NaNb4O5F [P4/mmm, #123]; SevenNet-l3i5 (machine-learned potential); formation energy -2.21 eV/atom